Calculated properties

| formula | symmetry | method | result |
|---|---|---|---|
| tetragonal Al5CoV | P4/mmm | r²SCAN | total magnetic moment per atom 0.00 Bohr magnetons per atom |
| monoclinic Ga2Zn2Sr3 | C2/m | r²SCAN | elastic stiffness constant C44 26.2 GPa; elastic stiffness constant C55 15.0 GPa; elastic stiffness constant C66 19.0 GPa; elastic stiffness constant C15 3.6 GPa; elastic stiffness constant C25 -3.2 GPa; elastic stiffness constant C35 7.2 GPa |
| rhombohedral PaLiF6 | R-3 | r²SCAN | average QTAIM atomic volume of Li 2.9 Å^3; average QTAIM atomic volume of Pa 15.7 Å^3; average QTAIM atomic volume of F 15.7 Å^3 |
| orthorhombic Al9Rh3Ca2 | Cmcm | r²SCAN | formation energy from the elements -0.75 eV per atom |